[DD-RSH-CAM] scheelite-type YVO4 (I41/a, No. 88): computed smallest direct gap = 5.837 eV; vs measured: YVO4 (I41/amd): band gap = 3.8 eV
[DFT (PBEsol)] In3GaBi4 (I-42m, No. 121): lowest optical phonon at the zone centre (negative if imaginary) = 20.52 cm⁻¹